Computed values

crystal  space group  system  theory  remark  result
AlTa0.9Nb0.1O4  C2/m, #12  random-alloy phase  r²SCAN  -  formation energy per atom -3.19 eV/atom
K2AgAs3Se6  P21/c, #14  Ag-on-As antisite, 4e Wyckoff site, (x, y, z) = (0.28, 0.09, 0.66)  r2SCAN+rVV10 with HSE06 band edges  -  PL band width W(300 K) for hole capture by the -2 state 0.24 eV
Ni1.5W0.5B  I4/mcm, #140  random-alloy phase  r²SCAN  -  mixing enthalpy 121.0 meV atom⁻¹; regular-solution interaction parameter 0.968 eV per shared site; density 10.95 g/cm3; relative excess volume V^E/V_Vegard 2.9 %
Mg4ZrN4  P-1, #2  vacancy on the Zr sublattice  HSE  further charges may be stable  transition level ε(+2/+4) measured from the VBM 0.74 eV; transition level ε(+2/+4) measured down from the CBM 1.66 eV; transition level ε(+1/+2) measured from the VBM 1.39 eV; transition level ε(+1/+2) measured down from the CBM 1.02 eV; transition level ε(0/+1) measured from the VBM 1.98 eV; transition level ε(0/+1) measured down from the CBM 0.43 eV
baddeleyite-type HfO2  -  complex of an interstitial Cu atom and a substitutional S impurity at the O site  HSE  a level of S_O–Cu_i may be missing  metastable transition level ε(0/+1) measured from the VBM 4.97 eV; metastable transition level ε(0/+1) measured down from the CBM 0.71 eV; metastable transition level ε(-1/0) measured from the VBM 4.54 eV; metastable transition level ε(-1/0) measured down from the CBM 1.14 eV
SbPS4  P-1  Te on Sb's site, site 2i at 0.14 0.98 0.34  r2SCAN+rVV10 with HSE06 band edges  -  transition level ε(0/+1) measured from the VBM 1.27 eV; transition level ε(0/+1) measured down from the CBM 1.48 eV; transition level ε(-1/0) measured from the VBM 1.33 eV; transition level ε(-1/0) measured down from the CBM 1.41 eV
Co2TiGa  Fm-3m  (100) surface, ending in 2 Co over TiGa and, on the other side, ending in TiGa over 2 Co  r²SCAN  -  mean surface energy γ 2.74 J/m²; mean tensile surface stress averaged over in-plane directions 3.6 N/m
AgInSeS  Cc  (110) surface, ending in Ag over Se, from the bulk band edges  HSE  -  ionization potential (IP) 5.86 eV